First-principles data

LC-ωPBE-D3(BJ)/SMD//B3LYP-D4 gives the aqueous cleavage of the Sn-O bond of Sn(CH3)(OH)2-OSn(OH)2CH3 (a cluster model of a tin-oxo resist) by two HF (explicit solvation by 3 extra waters, 1 molar etchant in preassociated form, bond from metal to entering group formed first) (remark: this method missed its lab check; includes the metal's uptake of water; the metal may hold too few waters; forms with a further bridge, which can be much lower, were left out) a free energy of the pre-reaction complex with respect to the isolated reactants at 25 °C of -26.0 kJ/mol, a Gibbs free energy change at 25 °C from the separated reactants to transition state 1 (Sn-F bond-forming step) of 10.0 kJ/mol, a relative free energy ΔG of IM1 at 25 °C (bond still intact, new ligand other than water at the metal centre, separated reactants taken as zero) of -26.4 kJ/mol, a Gibbs energy of the 2nd intermediate with respect to the infinitely separated reactants at 25 °C (bond retained, new group other than water coordinated to the metal) of -44.7 kJ/mol, a G_rel of intermediate 3 (bond intact, new non-H2O ligand on metal, zero at separated reactants, 25 °C) of -65.7 kJ/mol and a Gibbs free energy change at 25 °C from the separated reactants to transition state 4 (in which 3 H transfers occur) of -39.0 kJ/mol.

PBE0-D3(BJ)/SMD//B3LYP-D4 predicts that the aqueous cleavage of the Ge-Ge bond of Ge(OH)2-Ge on an edge of a ten-atom cage cut from germanium and capped with H, as on a (100) face (a cluster model of germanium) by HF (3 extra explicit H2O, [etchant] = 1 M, associative pathway) (remark: this method missed its lab check) has a free energy of the pre-reaction complex with respect to the isolated reactants at 25 °C of 6.3 kJ/mol, a Gibbs energy change at 25 °C on going from the separated reactants to transition state 1 (Ge-F formation accompanied by 2 H transfers) of 69.5 kJ/mol, a Gibbs energy change from the separated reactants to the first intermediate (adduct) at 25 °C of 70.2 kJ/mol, a relative Gibbs energy of TS2 (Ge-Ge cleavage, 25 °C, separated reactants = 0) of 116.9 kJ/mol, a ΔG(IM2) relative to isolated reactants (bond cleaved, new group on central atom, T = 25 °C) of 112.9 kJ/mol and an INT3 free energy at 25 °C referenced to infinitely separated reactants (after bond scission, with a new group on the reaction center) of 120.9 kJ/mol.

ωB97M-V/SMD//B3LYP-D4 predicts that the aqueous cleavage of the Si-H bond of Si(SiH3)(NH2)(OH)-H (a cluster model of silicon with nitrogen) by water (in neat water with 3 additional explicit waters, associative route) (remark: this method missed its lab check) has a free energy of the pre-reaction complex with respect to the isolated reactants at 25 °C of 17.3 kJ/mol, a Gibbs energy change at 25 °C on going from the separated reactants to transition state 1 (Si-O formation accompanied by 2 H transfers) of 60.8 kJ/mol, a Gibbs free energy of the intermediate (adduct) relative to the separated reactants at 25 °C of -5.2 kJ/mol, a ΔG‡ of TS2 measured from the separated reactants at 25 °C (Si–H scission and 2 H transfers) of 81.4 kJ/mol and a free energy of the product complex with respect to the isolated reactants at 25 °C of -90.0 kJ/mol.

ωB97M-V/SMD//B3LYP-D4 predicts that the aqueous SiH3-Cl + H2O reaction (Si-Cl cleavage) (in neat water with 3 additional explicit waters, associative route) (remark: this method missed its lab check) has a free energy of the pre-reaction complex with respect to the isolated reactants at 25 °C of 20.1 kJ/mol, a Gibbs free energy of the intermediate (adduct) relative to the separated reactants at 25 °C of 13.9 kJ/mol, a Gibbs free energy of TS2 (Si–Cl bond cleavage with H transfer) relative to the separated reactants at 25 °C of 22.2 kJ/mol and a free energy of the product complex with respect to the isolated reactants at 25 °C of -3.2 kJ/mol.

r2SCAN-D4/SMD//B3LYP-D4 gives HF-induced Ge–O bond rupture in the germanium model cluster GeH2(GeH3)–OH in aqueous media (3 extra explicit H2O, [etchant] = 1 M, associative pathway) (remark: this method missed its lab check) a free energy of the pre-reaction complex with respect to the isolated reactants at 25 °C of 12.8 kJ/mol, a Gibbs energy change at 25 °C on going from the separated reactants to transition state 1 (Ge-F formation accompanied by 4 H transfers) of 53.7 kJ/mol, a Gibbs free energy of the intermediate (adduct) relative to the separated reactants at 25 °C of 11.3 kJ/mol and a free energy of the product complex with respect to the isolated reactants at 25 °C of 10.3 kJ/mol.

LC-ωPBE-D3(BJ)/SMD//B3LYP-D4 gives Si nitride Si-N scission by NH3 (Si(NH2)3-NHSiH3 cluster, aqueous phase) (3 extra explicit H2O, [etchant] = 1 M, associative pathway) (remark: this method missed its lab check) a free energy of the pre-reaction complex with respect to the isolated reactants at 25 °C of 21.0 kJ/mol, a Gibbs free energy change at 25 °C from the separated reactants to transition state 1 (Si-N bond-forming step) of 54.4 kJ/mol, a Gibbs energy change from the separated reactants to the first intermediate (adduct) at 25 °C of 50.3 kJ/mol, a free energy of intermediate 2 (an adduct) with respect to the isolated reactants at 25 °C of 87.7 kJ/mol, a Gibbs free energy change from the isolated reactants to the third transition state (coupled Si-N cleavage and H transfer) at 25 °C of 102.3 kJ/mol and a free energy of the product complex with respect to the isolated reactants at 25 °C of 16.3 kJ/mol.

ωB97M-V/C-PCM//B3LYP-D4 gives the aqueous cleavage of the Ge-Ge bond of GeH2(GeH3)-GeH3 (a cluster model of germanium) by two HF (1 M pre-complexed etchant, +3 explicit H2O, direct reaction, no adduct formed) (remark: this method missed its lab check) a free energy of the pre-reaction complex with respect to the isolated reactants at 25 °C of 50.8 kJ/mol, a transition-state free energy relative to infinitely separated reactants at 25 °C (Ge–F bond forms as Ge–Ge bond breaks, with 5 H transfers) of 179.9 kJ/mol and a free energy of the product complex with respect to the isolated reactants at 25 °C of 54.6 kJ/mol.

ωB97M-V/C-PCM//B3LYP-D4 gives the aqueous cleavage of the Ga-As bond of Ga(OH)2(H2O)-AsH2 (a cluster model of GaAs) by water (2 further explicit waters, in pure water, hydrolysis) (remark: this method missed its lab check; includes the metal's uptake of water; the metal may hold too few waters) a free energy of the pre-reaction complex with respect to the isolated reactants at 25 °C of -11.4 kJ/mol, a ΔG‡ of the first step (H transfer) measured from the separated reactants at 25 °C of 80.3 kJ/mol, a ΔG(separated reactants → intermediate) at 25 °C (bond intact, no new groups on the metal other than aqua ligands) of 51.2 kJ/mol and a free energy of the product complex with respect to the isolated reactants at 25 °C of 12.7 kJ/mol.

DLPNO-CCSD(T)/CBS//B3LYP-D4 plus ωB97M-V/SMD solvation gives the aqueous cleavage of the Si-Si bond of Si(SiH3)(OH)2-SiH3 (a cluster model of silicon) by water (helped by HF) (3 further explicit waters, etchant at 1 mol/L, direct path with no adduct) (remark: this method missed its lab check) a free energy of the pre-reaction complex with respect to the isolated reactants at 25 °C of 30.9 kJ/mol, a Gibbs free energy of TS1 (Si–O formation, Si–Si cleavage and H transfer) relative to the separated reactants at 25 °C of 112.9 kJ/mol, a Gibbs energy with respect to the infinitely separated reactants of the intermediate with the bond cleaved and a new group attached to the centre at 25 °C of 109.5 kJ/mol, a relative Gibbs energy of TS2 (2 H transfers, 25 °C, separated reactants = 0) of 110.6 kJ/mol and a free energy of the product complex with respect to the isolated reactants at 25 °C of -79.8 kJ/mol.

PBE0-D3(BJ)/SMD//B3LYP-D4 gives the aqueous cleavage of the Si-O bond of Si(CH3)3-OSi(OH)3 (a cluster model of a silylated oxide or low-k film) by HF with H3PO4 (1 M pre-complexed etchant, +3 explicit H2O, direct reaction, no adduct formed) (remark: this method missed its lab check) a free energy of the pre-reaction complex with respect to the isolated reactants at 25 °C of 9.6 kJ/mol, a Gibbs energy at 25 °C of the activated complex (formation of Si–F, rupture of Si–O, 2 hydrogen transfers) taking the separated reactants as zero of 94.7 kJ/mol and a free energy of the product complex with respect to the isolated reactants at 25 °C of 9.4 kJ/mol.

r2SCAN-D4/SMD//B3LYP-D4 predicts that the breaking of the silicon-silicon bond in Si(OH)3-SiH3 (a molecular model of silicon) by the H2F3⁻ ion in water (3 extra explicit H2O, [etchant] = 1 M, associative pathway) (remark: this method missed its lab check) has a free energy of the pre-reaction complex with respect to the isolated reactants at 25 °C of -0.4 kJ/mol, a Gibbs free energy change at 25 °C from the separated reactants to transition state 1 (Si-F bond-forming step) of 46.8 kJ/mol, a Gibbs free energy of the intermediate (adduct) relative to the separated reactants at 25 °C of 28.7 kJ/mol, a Gibbs free energy of TS2 (Si–Si cleavage with 4 H transfers) relative to the separated reactants at 25 °C of 47.4 kJ/mol and a free energy of the product complex with respect to the isolated reactants at 25 °C of -124.4 kJ/mol.

PBE0-D3(BJ)/SMD//B3LYP-D4 predicts that the aqueous cleavage of the Si-O bond of Si(OH)3-OSi(OH)3 (a cluster model of SiO2) by OH⁻ (no further explicit waters, etchant at 1 mol/L, associative path) (remark: this method missed its lab check; with so few waters the separated reactants lie too high, so the etchant seems too reactive) has a free energy of the pre-reaction complex with respect to the isolated reactants at 25 °C of -71.9 kJ/mol, a Gibbs free energy of the first transition state (Si-O bond formation and H transfer) relative to the separated reactants at 25 °C of -30.9 kJ/mol, a Gibbs free energy of the intermediate (adduct) relative to the separated reactants at 25 °C of -50.6 kJ/mol, a G_rel(TS2) at 25 °C (Si–O bond rupture, isolated reactants = 0) of -30.0 kJ/mol and a free energy of the product complex with respect to the isolated reactants at 25 °C of -60.4 kJ/mol.

PBE0-D3(BJ)/SMD//B3LYP-D4 gives Si-N bond breaking by acid hydrolysis (H3O⁺ in water, Si3N4 cluster model Si(NH2)3-NHSi(NH2)3) (3 extra explicit H2O, [etchant] = 1 M, associative pathway) (remark: this method missed its lab check) a free energy of the pre-reaction complex with respect to the isolated reactants at 25 °C of -54.1 kJ/mol, a Gibbs free energy change at 25 °C from the separated reactants to transition state 1 (Si-O bond-forming step) of -16.3 kJ/mol, a Gibbs energy change from the separated reactants to the first intermediate (adduct) at 25 °C of -42.9 kJ/mol, a free energy of intermediate 2 (an adduct) with respect to the isolated reactants at 25 °C of -64.8 kJ/mol, a Gibbs free energy of TS3 (H transfer) relative to the separated reactants at 25 °C of -61.4 kJ/mol and a Gibbs free energy of the third intermediate (adduct) relative to the separated reactants at 25 °C of -96.9 kJ/mol.

ωB97M-V/C-PCM//B3LYP-D4 gives the aqueous cleavage of the Si-H bond of Si(SiH3)3-H (a cluster model of silicon) by HF with acetic acid (3 further explicit waters, etchant at 1 mol/L, its parts already together, direct path with no adduct) (remark: this method missed its lab check) a free energy of the pre-reaction complex with respect to the isolated reactants at 25 °C of 33.5 kJ/mol, a Gibbs energy of the activated complex minus that of the isolated reactants at 25 °C (Si–F formation and Si–H rupture with 5-fold hydrogen transfer) of 99.5 kJ/mol and a free energy of the product complex with respect to the isolated reactants at 25 °C of -18.7 kJ/mol.

DLPNO-CCSD(T)/CBS//B3LYP-D4 plus ωB97M-V/SMD solvation predicts that the aqueous cleavage of the Si-C bond of Si(OH)3-CH2Cl (a cluster model of a low-k film, as made or after a plasma) by HF (3 extra explicit H2O, [etchant] = 1 M, associative pathway) (remark: this method missed its lab check) has a free energy of the pre-reaction complex with respect to the isolated reactants at 25 °C of 20.5 kJ/mol, a Gibbs energy change at 25 °C on going from the separated reactants to transition state 1 (Si-F formation accompanied by 2 H transfers) of 66.3 kJ/mol, a Gibbs free energy of the intermediate (adduct) relative to the separated reactants at 25 °C of 45.8 kJ/mol, a free energy of the second transition state (Si–C bond breaking, 2 hydrogen transfers) with respect to the isolated reactants at 25 °C of 152.1 kJ/mol and a free energy of the product complex with respect to the isolated reactants at 25 °C of -108.8 kJ/mol.

ωB97M-V/SMD//B3LYP-D4 gives the aqueous cleavage of the Si-N bond of Si(NH2)3-NH2 (a cluster model of silicon nitride) by HO2⁻ (keeping its O-O bond) (3 extra explicit H2O, [etchant] = 1 M, associative pathway) (remark: this method missed its lab check) a free energy of the pre-reaction complex with respect to the isolated reactants at 25 °C of 18.3 kJ/mol, a Gibbs free energy change at 25 °C from the separated reactants to transition state 1 (Si-O bond-forming step) of 49.6 kJ/mol, a Gibbs energy change from the separated reactants to the first intermediate (adduct) at 25 °C of 37.5 kJ/mol, a free energy of intermediate 2 (an adduct) with respect to the isolated reactants at 25 °C of 10.7 kJ/mol, a Gibbs free energy of the third intermediate (adduct) relative to the separated reactants at 25 °C of 14.4 kJ/mol and a ΔG‡ for Si-N bond cleavage via TS3 measured from the separated reactants at 25 °C of 17.0 kJ/mol.

r2SCAN-D4/SMD//B3LYP-D4 gives the hydrolysis of the Si-Si bond in Si(SiH3)2(OH)-SiH3 (a cluster model of silicon) in aqueous solution (no further explicit waters, etchant at 1 mol/L, direct path with no adduct) (remark: this method missed its lab check; a structure keeps a stray imaginary mode) a free energy of the pre-reaction complex with respect to the isolated reactants at 25 °C of 4.4 kJ/mol.

ωB97M-V/SMD//B3LYP-D4 predicts that the wet-etch step in which HF in water breaks the Si-Ge bond of the SiGe cluster model SiF3-GeH3 (3 extra explicit H2O, [etchant] = 1 M, associative pathway) (remark: this method missed its lab check) has a free energy of the pre-reaction complex with respect to the isolated reactants at 25 °C of 31.9 kJ/mol, a Gibbs energy change at 25 °C on going from the separated reactants to transition state 1 (Si-F formation accompanied by 2 H transfers) of 36.5 kJ/mol, a Gibbs energy change from the separated reactants to the first intermediate (adduct) at 25 °C of 7.1 kJ/mol, a G_rel(TS2) at 25 °C (Si–Ge bond rupture, isolated reactants = 0) of 87.7 kJ/mol, a ΔG(IM2) relative to isolated reactants (bond cleaved, new group on central atom, T = 25 °C) of 70.3 kJ/mol and a G(TS3) − G(separated reactants) at 25 °C for forming the Si–O bond with 2 H transfers of 77.0 kJ/mol.

ωB97M-V/SMD//B3LYP-D4 gives the hydrolysis of Si(NH2)2(OH)-OSiH3 (a SiON cluster model) at the Si-O bond by liquid water (in neat water with 3 additional explicit waters, associative route) (remark: this method missed its lab check) a free energy of the pre-reaction complex with respect to the isolated reactants at 25 °C of 14.6 kJ/mol, a Gibbs energy change at 25 °C on going from the separated reactants to transition state 1 (Si-O formation accompanied by 2 H transfers) of 62.8 kJ/mol, a Gibbs energy change from the separated reactants to the first intermediate (adduct) at 25 °C of -10.3 kJ/mol, a ΔG of TS2 vs. separated reactants (H transfer, 25 °C) of 13.9 kJ/mol, a free energy of intermediate 2 (an adduct) with respect to the isolated reactants at 25 °C of 7.6 kJ/mol and a TS3 free energy relative to the reactants at infinite separation (Si-O bond-forming step with H transfer, T = 25 °C) of 50.1 kJ/mol.

DLPNO-CCSD(T)/CBS//B3LYP-D4 plus ωB97M-V/SMD solvation predicts that Si–O bond scission by water in the low-k SiOCH cluster model Si(CH3)(OH)2–OSiH3 under aqueous conditions (in neat water with 3 additional explicit waters, associative route) (remark: this method missed its lab check) has a free energy of the pre-reaction complex with respect to the isolated reactants at 25 °C of 14.7 kJ/mol, a Gibbs free energy of the intermediate (adduct) relative to the separated reactants at 25 °C of 117.7 kJ/mol and a free energy of the product complex with respect to the isolated reactants at 25 °C of 29.7 kJ/mol.

ωB97M-V/C-PCM//B3LYP-D4 predicts that H3O⁺-mediated Sn–O bond hydrolysis in Sn(OH)3–OSn(OH)3 (SnO2 cluster model) in aqueous solution (with 3 extra water molecules treated explicitly, 1 mol L⁻¹ etchant, via hydrolysis) (remark: this method missed its lab check; includes the metal's uptake of water; the metal may hold too few waters; forms with a further bridge, which can be much lower, were left out) has a free energy of the pre-reaction complex with respect to the isolated reactants at 25 °C of -79.8 kJ/mol, a ΔG_TS relative to the free reactants for Sn–O bond scission at 25 °C of -25.3 kJ/mol and a free energy of the product complex with respect to the isolated reactants at 25 °C of -66.5 kJ/mol.

ωB97M-V/SMD//B3LYP-D4 gives the breaking of the silicon-silicon bond in SiH2(OH)-SiH(SiH3)2 (a molecular model of silicon) by the OH⁻ ion in water (3 extra explicit H2O, [etchant] = 1 M, direct route, no adduct) (remark: this method missed its lab check) a free energy of the pre-reaction complex with respect to the isolated reactants at 25 °C of -16.2 kJ/mol, a Gibbs free energy of TS1 (Si–O formation, Si–Si cleavage and H transfer) relative to the separated reactants at 25 °C of 54.8 kJ/mol, a Gibbs energy with respect to the infinitely separated reactants of the intermediate with the bond cleaved and a new group attached to the centre at 25 °C of -35.6 kJ/mol, a ΔG of TS2 vs. separated reactants (H transfer, 25 °C) of -20.8 kJ/mol and a free energy of the product complex with respect to the isolated reactants at 25 °C of -99.2 kJ/mol.

LC-ωPBE-D3(BJ)/SMD//B3LYP-D4 gives aqueous-phase Si–Ge bond scission by HF2⁻ in the Si(OSiH3)3-GeH3 model cluster for SiGe under native oxide (3 extra explicit H2O, [etchant] = 1 M, associative pathway) (remark: this method missed its lab check) a free energy of the pre-reaction complex with respect to the isolated reactants at 25 °C of 38.6 kJ/mol, a Gibbs free energy change at 25 °C from the separated reactants to transition state 1 (Si-F bond-forming step) of 54.1 kJ/mol, a Gibbs energy change from the separated reactants to the first intermediate (adduct) at 25 °C of 40.8 kJ/mol, a G_rel(TS2) at 25 °C (Si–Ge bond rupture, isolated reactants = 0) of 79.2 kJ/mol, a ΔG(IM2) relative to isolated reactants (bond cleaved, new group on central atom, T = 25 °C) of 49.0 kJ/mol and a Gibbs free energy change at 25 °C from the separated reactants to the third transition state (2 H transfers) of 57.1 kJ/mol.

LC-ωPBE-D3(BJ)/SMD//B3LYP-D4 predicts that the aqueous cleavage of the B-O bond of B(OH)2-OPO(OH)2 (a cluster model of borophosphosilicate glass) by HF (3 extra explicit H2O, [etchant] = 1 M, associative pathway) (remark: this method missed its lab check) has a free energy of the pre-reaction complex with respect to the isolated reactants at 25 °C of -3.9 kJ/mol, a Gibbs free energy of the first transition state (B-F bond formation and H transfer) relative to the separated reactants at 25 °C of 25.6 kJ/mol, a Gibbs free energy of the intermediate (adduct) relative to the separated reactants at 25 °C of -18.3 kJ/mol, a G_rel(TS2) at 25 °C (B–O bond rupture, isolated reactants = 0) of 6.2 kJ/mol and a free energy of the product complex with respect to the isolated reactants at 25 °C of -12.9 kJ/mol.